DFT results

pristine Ru(0001) compared to a-SiO₂ with a surface OH density of 4.1 per nm², initial uptake of (1-ethyl-1,4-cyclohexadiene)(ethylbenzene)ruthenium after the inhibitor 3-hexyne (100 Pa; a full layer wherever it stays), precursor at 10 Pa by transition-state theory on optB88-vdW//r²SCAN+rVV10 (no better than guessing on published processes) (remark: r2SCAN+rVV10 missed its lab check on sticking probabilities; first steps on ideal surfaces, not a film's selectivity; one patch of a glass that a learned potential made; the limits are for a further step that takes 1 s or no time; the reference surface relaxed to a lower form; the slab has a lower form; this approach missed its lab check on selectivity; uptake on Ru(0001) is rough; uptake on SiO2 is rough) → lower bound on log10 of the ratio of uptake rates, Ru(0001) to SiO₂, at 250 °C -72.6, lower bound on log10 of the ratio of uptake rates, Ru(0001) to SiO₂, at 350 °C -61.5, upper bound on log10 of the uptake-rate ratio, Ru(0001) to SiO₂, at 250 °C -68.0, upper bound on log10 of the uptake-rate ratio, Ru(0001) to SiO₂, at 350 °C -55.7